Formula; Case; Theory; Remark; Result
Zn-on-Si substitutional defect near the amorphous SiO2/amorphous InGaZnO4 heterointerface; at a depth of 1.0 Å in amorphous SiO2 from interface 1, 4-fold coordinated by O; DFT (r2SCAN); "one site in one model; includes a wider rearrangement of the stack; involves a charge at which the stack's own anions bond to each other; not converged with the cell's size; the same calculation in HSE06 missed its lab check"; "transition level above valence band of amorphous InGaZnO4 (+2/+1) 0.14 eV; transition level above valence band of amorphous InGaZnO4 (+1/-2) 0.65 eV"
gas-phase oxidative addition MoHCp(CO)2 + H2O → MoH2Cp(OH)(CO)2; -; ωB97X-D3(BJ); -; "Hirshfeld charge on the Mo in the first reactant 0.36 e; O-H distance (reacting bond in the second reactant) 0.96 Å; O-H Mayer bond order (reacting bond in the second reactant) 1.00; Hirshfeld charge on the O in the second reactant -0.33 e"
third transition state for cleavage of the Si-Ge bond of SiH2(GeH3)-GeH3, a cluster model of SiGe, by HF in the presence of H3O⁺ in aqueous solution; "3 further explicit waters, etchant at 1 mol/L, its parts already together, associative path; at this point: 2 H transfers"; B3LYP-D4/C-PCM; -; "Si-Ge distance (bond to the leaving group) 3.686 Å; magnitude of the imaginary frequency 935 cm-1"
H–Si(110) (one Si–H bond per top-layer atom); Cl atom (bonded to Si of the surface) of reacted ClF3 (split into Cl (on Si) and 3 × F (on Si)), θ = 0.80 nm⁻²; PBEsol ΔSCF on r²SCAN+rVV10 geometries; "not checked against measurements; other products may be lower"; core-level Cl 2p3/2 binding-energy shift (relative to Cl bonded to 3 F in gaseous ClF3) -8.90 eV
the gas-phase ligand exchange HfH3(CH3O) + AlH3 → HfH4 + AlH2(CH3O); -; transition-state theory with Eckart tunneling on ωB97M-V//ωB97X-D3(BJ); "not checked against measurements; in ωB97M-V at 300 °C it's limited by the products' separation, so only an upper bound; overstated, as the saddle lies below the reactants; the pair may be trapped as a complex"; "log10 of the rate constant in cm³ molecule⁻¹ s⁻¹ (100 °C, high-pressure limit) -21.4; log10 of the rate constant in cm³ molecule⁻¹ s⁻¹ (200 °C, high-pressure limit) -18.8; log10 of the rate constant in cm³ molecule⁻¹ s⁻¹ (300 °C, high-pressure limit) -17.1; log10 of the rate constant in cm³ molecule⁻¹ s⁻¹ (400 °C, high-pressure limit) -15.8"
amorphous HfSiO4; reaction Hf-O + HBr → Hf-Br + H-O of one molecule with one Hf-O bond, at one 1.99 Å bond picked for a low transition state, with the attacked Hf bonded to 5 O, and the leaving O to 1 Si and 1 Hf at an angle of 109° to the bond; transition-state theory on r²SCAN+rVV10; "not checked against measurements; a learned potential made the glass; the search is unsure in glasses with a metal; the attacked bond doesn't fully break; no tunnelling or back reaction"; "log10 of the rate constant in s⁻¹ (once the molecule is beside the bond, 400 °C) 10.5; log10 of the rate per bond in s⁻¹ (in equilibrium with the gas at 1 bar, 400 °C) 6.7; log10 of the rate constant in s⁻¹ (once the molecule is beside the bond, 900 °C) 11.4; log10 of the rate per bond in s⁻¹ (in equilibrium with the gas at 1 bar, 900 °C) 6.2"
monoclinic zirconia; Ca replacing Zr complexed with a missing O atom, charge -2, on the O site with 3 Zr at 2.05 to 2.16 Å, atom: Ca with 6 O at 2.20 to 2.41 Å, part of the defect; HSE06 ΔSCF on r²SCAN geometries; such values missed their lab check, which had only other elements; core-level Ca 2p binding-energy shift (relative to Ca on Zr's site at charge -2) -0.27 eV
amorphous InZnO_x (In/Zn = 1/3); "O atom (bonded to 2 In and 2 Zn; 3.66 Å from the defect) at an O vacancy holding one H (charge +1; as H on metal; the missing O was bonded to 1 In and 3 Zn; nearest metals Zn at 1.7 Å, Zn at 2.2 Å, In at 2.2 Å, Zn at 2.5 Å and Zn at 3.2 Å)"; LAK on r²SCAN geometries; "such values missed their lab check; a learned potential made the glass"; quadrupole coupling C_Q of ¹⁷O -1.84 MHz
reaction Co(iPr-amd)2* → Co(CH3CH(CH3)NC(CH2)NCH(CH3)CH3)(iPr-amd)* + H* on Co/Si-terminated CoSi2(110); iPr-amd: N,N'-diisopropylacetamidinate; optB88-vdW//rev-vdW-DF2; "the same calculation in rev-vdW-DF2 missed its lab check; the barrier may be far too high, as the path may not begin at the reactant's lowest pose"; "activation barrier from the adsorbed reactant 0.57 eV; energy of the transition state relative to the gas-phase reactant -2.30 eV"
interstitial O near the interface of amorphous HfO2 on monolayer MoS2; 0.1 Å into the monolayer MoS2 from interface 1, bonded to 1 S at charge 0, bonded to 1 H + 1 Hf at charge -2; TASK; "one site in one model; the defect moves or rebonds away from this site; the same calculation in HSE06 missed its lab check"; transition level above valence band of monolayer MoS2 (0/-2) 1.46 eV
gallium nitride; interstitial Ru, charge 0, atom: Ga with 3 N at 1.89 to 2.16 Å and 1 Ru at 2.25 Å, 2.2 Å from the defect; r²SCAN ΔSCF; "such values missed their lab check, which had only other elements; the ground state's spin is unsure"; "core-level Ga 2p binding-energy shift (relative to the perfect crystal) -0.19 eV; initial-state part of the Ga 2p shift (relative to the perfect crystal) 0.19 eV; final-state (screening) part of the Ga 2p shift (relative to the perfect crystal) -0.38 eV"
rhombohedral barium titanate; interstitial Zn; r²SCAN with HSE06 band edges; "a lower state may be missing; a further charge may be stable"; "highest stable charge 2 e; lowest stable charge 0.00 e"